Computed values

AlGaB4N6 (space group Pm), neutral F interstitial defect, relative to the pure elements, supercell of 24 atoms by PBEsol => formation energy E_f 2.78 eV
CaCu5-type LaCu5, neutral Cu interstitial, supercell size: 36 atoms, chemical potential limit: La-rich by r2SCAN => formation energy E_f 1.71 eV